First-principles data

Q: What does r²SCAN give for Sc2Zr5B12N [R-3m]?
A: The formation energy is -1.14 eV per atom.

Task: estimate the r²SCAN result for the (10-14) surface of Sr3Al2O6 [R-3c].
Answer: surface energy 1.24 J/m²

Task: estimate the r²SCAN result for La2Fe2Si2N [#12].
Answer: magnetic moment 0.00 μB per atom

Task: estimate the r2SCAN+rVV10 result for Ga3Mo2Se7 [#174].
Answer: density 5.61 g/cm³, energy above competing phases 14 meV/atom and cohesive energy 4.04 eV/atom

Q: What does r²SCAN give for Mg2MoO4 [#227] (temperature: 300)?
A: The share of the heat-carrying phonons' scattering that is by four-phonon collisions at 300 K by the Boltzmann equation in r2SCAN is 5.2 %, the free path beyond which half of the heat is carried at 300 K by the Boltzmann equation in r2SCAN is 51.3 nm and the rise in the lattice thermal conductivity in r2SCAN at 300 K with one isotope of each element is 2.9 %.

Q: What does r²SCAN give for KYHf3CN4 [#166]?
A: The formation energy is -1.54 eV per atom.

Q: What does r²SCAN give for Cu2Zn3Ga [#164]?
A: The formation energy is -0.01 eV per atom.

Q: What does r²SCAN give for RbAuSnTe3 [#72]?
A: The volume is 38.8 Å³ per atom.

Task: estimate the r2SCAN+rVV10 result for ZnSnSbP [#9].
Answer: lattice thermal conductivity along a at 300 K by the Boltzmann equation in r2SCAN 13.44 W/(m K), lattice thermal conductivity along b at 300 K by the Boltzmann equation in r2SCAN 13.20 W/(m K), lattice thermal conductivity along c at 300 K by the Boltzmann equation in r2SCAN 13.46 W/(m K), free path beyond which half of the heat is carried at 300 K by the Boltzmann equation in r2SCAN 182.6 nm, mean lattice thermal conductivity with one isotope of each element at 300 K by the Boltzmann equation in r2SCAN 14.11 W/(m K) and share of the heat-carrying phonons' scattering that is by four-phonon collisions at 300 K by the Boltzmann equation in r2SCAN 13.0 %

Task: estimate the r2SCAN, for the best-conducting or the mean polarisation result for Ca2Y2TeSe3 [I4/mmm].
Answer: energy of the lowest plasmon for the best-conducting or the mean polarisation 1.90 eV

Q: What does HSE give for Sn3As3P [I213]?
A: The formation energy is -0.02 eV per atom.

Q: What does r2SCAN+rVV10 give for the (1 1 2) Mo2Tc surface [#131]?
A: The surface energy is 3.53 J/m².